First-principles data

Compound  Symmetry  Case  Method  Result
CaCu4Zn4  I4/m  -  vdW-DF-cx  D(E) averaged from about 0.2 eV below to about 0.2 eV above E<sub>F</sub> 0.364 states/eV per atom
Sc2PdAg  P4/mmm  -  r²SCAN+D3(BJ)-ATM  D(E) averaged from about 0.2 eV below to about 0.2 eV above E<sub>F</sub> 0.747 states/eV per atom; average electron speed at the Fermi level 5.105 10⁵ m/s
nickel monoboride (NiB)  No. 62  (010) face, 8.9 Å thick layer  DFT-PBEsol  D(E) averaged from about 0.2 eV below to about 0.2 eV above E<sub>F</sub> 0.373 states/eV per atom
Bi<sub>2</sub>AsSe(11-20) surface  No. 166  10.2 Å thick layer  SOGGA  D(E) averaged from about 0.2 eV below to about 0.2 eV above E<sub>F</sub> 0.212 states/eV per atom